## amorphous In-Ga-Zn-O (In:Ga:Zn = 1:1:4), O atom (bonded to 3 In and 1 Zn; 3.89 Å from the defect) at interstitial H (charge +1; as a hydroxyl; nearest metals Zn at 2.5 Å, In at 2.6 Å, Ga at 2.7 Å, In at 2.8 Å and Zn at 2.9 Å)
HSE06 on r²SCAN geometries results
remark: such values missed their lab check; a learned potential made the glass
oxygen-17 quadrupolar coupling C_Q: 2.35 MHz

## wurtzite AlN (space group P63mc, #186), substitutional Sc impurity at the Al site (ScAl), in its lowest form at each charge
DD-r²SCAN results
remark: not checked against measurements
relaxation volume in charge state 0: 7.1 Å³
strain derivative of the formation energy in charge state 0 under tensile biaxial strain in the (001) plane: -191 meV/%
dE_f/dε (uniaxial stress ∥ [100], tensile ε > 0, q = 0): -68 meV/%

## amorphous In-Ga-Zn oxide (In:Ga:Zn = 1:2:1), O atom (neighbours Ga at 1.85 Å (which has 4 O), Ga at 1.88 Å (4 O), Zn at 2.05 Å (5 O); 2.89 Å from the defect) at an O vacancy holding one H (charge 0; as H on metal; the missing O was bonded to 1 In and 2 Ga; nearest metals In at 1.7 Å, Ga at 1.8 Å, In at 2.7 Å, Ga at 2.8 Å and Ga at 3.3 Å)
LAK on r²SCAN geometries results
remark: not checked against measurements; a learned potential made the glass; it may ionize in a larger cell; this form is never the stable one in HSE06
A_iso(¹⁷O): -103 MHz
smallest-magnitude principal value of the ¹⁷O hyperfine tensor: -91.0 MHz
intermediate-magnitude principal value of the ¹⁷O hyperfine tensor: -92.0 MHz
largest-magnitude principal value of the ¹⁷O hyperfine tensor: -125 MHz

## amorphous Al2O3 with 7.2 OH per nm², reaction O-H* + Mo(MeCp)(CO)2(NO) → O-Mo(CO)2(NO)* + MeCpH (Mo(MeCp)(CO)2(NO) = dicarbonyl(methylcyclopentadienyl)(nitrosyl)molybdenum) at a full inhibitor layer of acetylacetone (enol) (bound by Hacac + OH* → C5H7O2* + H2O; 3.6 per nm²), 1.11 nm² cell
optB88-vdW//r²SCAN+rVV10 results
remark: not checked against measurements; a surface atom is drawn up, over an unknown barrier; an unconfirmed saddle; one patch of a glass that a learned potential made; the slab has a lower form
energy of the transition state with respect to the separated reactants: 1.84 eV
activation energy from the adsorbed state: 2.62 eV
transition-state destabilization by the inhibitor (positive if raised), inhibited minus uninhibited surface at their respective best sites: 1.85 eV

## ZnInGaO4 (space group R3m, #160), substitutional K impurity at the Ga site (KGa)
DFT-HSE06 results
remark: a further charge may be stable
maximum stable charge state: 0.00 e
lowest charge state that is stable: -2 e

## antipolar orthorhombic (Pbca) HfO2 with Al on 12.5% of the cation sites and compensating vacancies on 3.12% of the O sites, with the dopants filling adjacent cation planes in turn, normal to the polar phase's c axis, stress-free, Hf28Al4O62 cell
DFT (LDA) results
remark: not checked against measurements
energy difference from the polar Pca2_1 phase, E − E(Pca2_1): 8.1 meV per formula unit

## Co_Ru substitution at the Σ3 (111)[1-10] STGB in CsCl-type RuAl, 6.49 solute atoms per nm²
DFT-r2SCAN results
minimum Co-Ru distance: 2.27 Å
minimum Co-Al distance: 2.45 Å
QTAIM (Bader) atomic charge of the Co solute: -1.09 e
normal expansion relative to the clean grain boundary: -0.19 Å

## gaseous GeBr2I2, name: dibromodiiodogermane
ωB97M-V//ωB97X-D3(BJ) results
I 5p weight in the hole orbital created by vertical ionization: 98 %
RMS radius of the orbital vacated by vertical ionization: 2.4 Å

## gaseous HfF4(OMe2)⁺, doublet, in loosely held pieces, cation of: (dimethyl ether)tetrafluorohafnium
ωB97X-D3(BJ) results
Hirshfeld partial charge on hafnium: 1.10 e
minimum Hirshfeld charge on a single F atom: -0.26 e
max. Hirshfeld charge on one F atom: -0.24 e
Hirshfeld spin population ρ_spin(Hf): 0.00
Hirshfeld spin density on each fluorine atom: 0.00

## fluorinated monoclinic HfO2(-111), with 18.3 F per nm², reaction Hf* + F* + SiI4(g) → HfI* + SiFI3(g) at a top Hf atom (originally bonded to already come out onto the surface, 6.3 Å from its site, and has 6 F), in a rebuilt form of the surface, 1.31 nm² cell
r²SCAN+rVV10 results
remark: not checked against measurements; the surface has many rebuilt forms, and lower ones may exist; the surface is metastable, as it has a lower form
energy of reaction for ligand uptake: -0.21 eV

## (100) ScF3 at the fivefold site, reaction Sc(CO)* + 3 F* → Sc vacancy + ScF3(CO)(g) at a top Sc atom (originally bonded to 5 F), 1.62 nm² cell
rev-vdW-DF2//r²SCAN+rVV10 results
remark: not checked against measurements; the vacancy's form may be peculiar to r2SCAN+rVV10
etch product desorption energy: 5.06 eV

## clean In2O3(111), bixbyite (D5_3) structure, reaction In* + 3 HCl(g) + 2 N2H4(g) → In vacancy holding 3 H + InCl3(N2H4)2(g) at a top In atom (originally bonded to 5 O), 1.78 nm² cell
ωB97M-V//r²SCAN+rVV10 results
remark: not checked against measurements
energy change of the overall reaction per etched atom: -3.71 eV